Computed values

Task: estimate the r²SCAN result for Zr2TaC3 (Pnma).
Answer: interband ε2 (0.5 eV) 28, interband ε2 (0.75 eV) 11, interband ε2 (1 eV) 6.7, interband ε2 (1.25 eV) 5.4, interband ε2 (1.5 eV) 5.1 and interband ε2 (2 eV) 6.3

Task: estimate the r²SCAN result for Sc6IrGa5 (Cmmm).
Answer: interband ε2 (0.5 eV) 40, interband ε2 (0.75 eV) 42, interband ε2 (1 eV) 36, interband ε2 (1.25 eV) 41, interband ε2 (1.5 eV) 38 and interband ε2 (2 eV) 22

Q: What does r²SCAN give for TmRhGe (Pnma)?
A: The interband ε2 (0.5 eV) is 38, the interband ε2 (0.75 eV) is 34, the interband ε2 (1 eV) is 28, the interband ε2 (1.25 eV) is 24, the interband ε2 (1.5 eV) is 19 and the interband ε2 (2 eV) is 13.

Q: What does r2SCAN+rVV10 give for Ba3Ag2Zn2Sb4 (P-3m1)?
A: The interband ε2 (0.5 eV) is 1.3, the interband ε2 (0.75 eV) is 0.96, the interband ε2 (1 eV) is 0.86, the interband ε2 (1.25 eV) is 0.95, the interband ε2 (1.5 eV) is 2.9 and the interband ε2 (2 eV) is 19.